DFT results

1. an O vacancy near the interface of amorphous Al2O3 on amorphous InGa3Zn2O8, 4.0 Å into the amorphous InGa3Zn2O8 from interface 1, at a site bonded to 2 Ga + 1 In: r²SCAN (remark: one site in one model; the glass itself may hold the carrier; a nearby site is lower; a lower state of another sort isn't counted; not converged with the cell's size; a lower structure may be missing; the same calculation in HSE06 missed its lab check) (+2/0) charge transition level above the VBM of amorphous InGa3Zn2O8 1.48 eV
2. single oxygen vacancy with an added NH unit near the amorphous HfO2/amorphous InGa3Zn2O8 heterointerface, 0.2 Å into the amorphous HfO2 from interface 1: HSE (remark: one site in one model; a metastable level; this method missed its lab check) (+1/0) charge transition level above the VBM of amorphous InGa3Zn2O8 1.74 eV